Simulation summary

At the phonons alone in r2SCAN, at 300 K level, Li2Cu5Zn5 (space group C2/m) shows a mean free path of conduction electrons at 300 K with the r2SCAN meta-GGA of 15.9 nm.

At the DFT (r2SCAN) level, Rh<sub>4</sub>Cu (space group R-3m, No. 166) shows a modulus of rigidity of 129 GPa and an E of 332 GPa.

According to Boltzmann equation in r2SCAN, ordered MgSe<sub>0.5</sub>S<sub>0.5</sub> (space group Pna2<sub>1</sub>, No. 33) (temperature: 300) has an average κ<sub>L</sub> (r2SCAN, 300 K) of 11.29 W m⁻¹ K⁻¹, a lowest principal lattice thermal conductivity at 300 K from the phonon Boltzmann equation with r2SCAN force constants of 10.53 W m⁻¹ K⁻¹, a ratio of largest to smallest principal lattice thermal conductivity at 300 K from the phonon Boltzmann equation at the r²SCAN level of 1.18, a mean relative spectral width of the phonon modes at 300 K from Boltzmann transport theory at the r²SCAN level of 0.79 % and a relative coherence contribution to the lattice thermal conductivity at 300 K (BTE, r2SCAN) of 1.29 %.

At the DFT (r2SCAN) level, Sc<sub>2</sub>TeS<sub>2</sub> (space group Immm, No. 71) shows an E<sub>form</sub> of -1.9 eV per atom.

At the HSE06, on the structure from r2SCAN+rVV10, of the electrons alone, at long wavelengths level, Hg<sub>3</sub>GeO<sub>4</sub> (space group P1, No. 1) shows an index of refraction calculated with HSE06 of 2.190 and a HSE06 birefringence of 0.482.

At the Boltzmann equation in the hybrid HSE06 level, C5A3 (pentacalcium trialuminate) shows a κ<sub>C</sub>/(κ<sub>P</sub> + κ<sub>C</sub>) at 300 K (phonon BTE, HSE06) of 31.90 % and a HSE06 average phonon linewidth-to-frequency ratio at 300 K of 2.4 %.

According to hybrid DFT (HSE06), MgCdZn<sub>2</sub>O<sub>4</sub> (space group I-42m, No. 121) has a computed minimum direct band gap of 2.48 eV, a calculated density of 5.35 g/cm³ and a ΔE vs. competing phases of 53 meV per atom.

According to DFT (r2SCAN), a (113) slab of Mg<sub>2</sub>WPt<sub>9</sub> (space group P4/mmm, No. 123) has a specific surface energy of 1.8 J/m2.

According to r2SCAN+rVV10, BiIn<sub>2</sub>Te<sub>3</sub> (space group Immm, No. 71) has a calculated density of 7.23 g/cm³, a ΔE vs. competing phases of 59 meV per atom, an atomisation energy per atom of 2.87 eV per atom and a total DOS at the Fermi energy of 0.46 per eV per atom.

According to DFT (r2SCAN), a (100) slab of K<sub>2</sub>InSb (space group Cmcm, No. 63) (remark: perhaps lowered by a distortion) has a specific surface energy of 0.1 J/m2.

At the G₀W₀@r2SCAN level, Sc2BiSe (space group R-3m) shows a τ<sub>e</sub> at 2 eV (G₀W₀) of 2.34 fs, a λ<sub>IMFP</sub> of electrons at an energy of 2 eV (G0W0) of 0.6 nm, a λ<sub>IMFP</sub> of electrons at an energy of 5 eV (G0W0) of 0.7 nm, a G0W0 hole lifetime at 2 eV of 8.6 fs and a hole IMFP at 2 eV (G0W0) of 4.8 nm.

According to r2SCAN+rVV10, ordered CdTe<sub>0.875</sub>Se<sub>0.125</sub> (space group F-43m, No. 216) has a computed VBM–CBM gap of 1.0 eV.